Simulation summary

Mg6Cd2SeS7 [P3m1], temperature: 300 by Boltzmann equation in the hybrid HSE06 -> average lattice thermal conductivity at room temperature from the Boltzmann transport equation (HSE06) 10.66 W/(m K), smallest eigenvalue of κ_lat (HSE06, phonon BTE, T = 300 K) 2.76 W/(m K), anisotropy factor κ_lat(max)/κ_lat(min) at room temperature from the BTE with the HSE06 hybrid functional 5.29, mode-averaged relative phonon linewidth ⟨Γ/ω⟩ (HSE06 + BTE, 300 K) 1.05 %, relative coherence contribution to the lattice thermal conductivity at room temperature (BTE, HSE06) 1.55 %
ZnCoSe2 [P-4m2, No. 115], temperature: 300 by Boltzmann equation in the hybrid HSE06 (remark: without scattering by spins) -> average lattice thermal conductivity at room temperature from the Boltzmann transport equation (HSE06) 20.68 W/(m K), smallest eigenvalue of κ_lat (HSE06, phonon BTE, T = 300 K) 20.18 W/(m K), anisotropy factor κ_lat(max)/κ_lat(min) at room temperature from the BTE with the HSE06 hybrid functional 1.04